Simulation summary

Be₂SrN₂ (I4/mcm, #140), nitrogen-site vacancy, in the growth that favours it most
functional: r2SCAN with HSE06 band edges
remark: further charges may be stable
formation energy (charge +3, Fermi level at VBM): -2.60 eV
formation energy (charge +2, Fermi level at VBM): -2.09 eV
formation energy (charge +1, Fermi level at VBM): -0.96 eV
formation energy (charge 0, Fermi level at VBM): 2.07 eV

NiTaTe₂ (Pmna, #53)
functional: r2SCAN+rVV10
interlayer spacing in the crystal: 7.36 angstrom
closest interlayer contact distance: 3.93 angstrom

elemental tantalum (P4̄2₁m, #113), (0 0 1) slab, outermost layer half a plane of Ta, subsurface 11 Ta
functional: DFT-r2SCAN
γ_surf: 2.76 J/m2
measured: Ta (bcc, Im-3m): mean surface energy = 2.8 J/m²

Hf₃O₃N₂ (Cm, #8), oxygen-site vacancy, site 2a at 0.81 0 0.32
functional: DFT-HSE06
remark: further charges may be stable
charge-state transition level (2+/+) referenced to the VBM: 2.23 eV
charge-state transition level (2+/+) under the CBM: 2.20 eV
charge-state transition level (+/0) referenced to the VBM: 2.94 eV
charge-state transition level (+/0) under the CBM: 1.49 eV

BaVO3Cl (Pnma), (101) surface, ending in Cl over Ba, from the bulk band edges
functional: DFT-r2SCAN
ionisation energy: 7.11 eV

DyPSe3S (P-1), F on S's site
functional: r2SCAN+rVV10 with HSE06 band edges
no. of unpaired e⁻ (charge +1): 0.00
no. of unpaired e⁻ (charge 0): 1
no. of unpaired e⁻ (charge -1): 0.00

GaCr₂N (P6₃/mmc, #194), (101̄1) slab, outermost layer Ga, subsurface Cr and N
functional: DFT-r2SCAN
electron work function: 4.39 eV

Co₂FeAl₀.₅Si₀.₅ (Fm3̄m, #225), configurationally random alloy
functional: DFT-r2SCAN
mean nearest-neighbour Co–Al distance: 2.46 angstrom
mean nearest-neighbour Co–Si distance: 2.42 angstrom

CoV₂O₁₀P₂ (P2₁/c, #14), (0 1 0) slab, outermost layer half a plane of O, subsurface V
functional: r2SCAN+U
γ_surf: 0.70 J/m2

α-uranyl dihydroxide, (0 0 1) slab, outermost layer OH, subsurface O
functional: r2SCAN+rVV10
mean tensile surface stress (τ11 + τ22)/2: 1.8 N/m

sodium aluminum tetrafluoride (Cmcm, #63), (1 0 0) slab, outermost layer NaAlF₄, subsurface NaAlF₄
functional: DFT-r2SCAN
γ_surf: 0.75 J/m2

Sn₂TiO₄ (P4₂/mbc, #135), tin self-interstitial
functional: r2SCAN with HSE06 band edges
remark: further charges may be stable
zero-phonon line energy E_ZPL for capture of an electron by the defect with charge +4: 1.06 eV
lattice relaxation energy for electron capture by the +4 charge state: 0.50 eV
average phonon energy for electron capture in charge state +4: 46 meV
lower-bound estimate of the Huang–Rhys parameter S for electron trapping in charge state +4: 10.8
configuration-coordinate crossing-point barrier for electron capture by the +4 charge state: 0.16 eV
vertical emission energy for radiative electron capture by the +4 state: 0.56 eV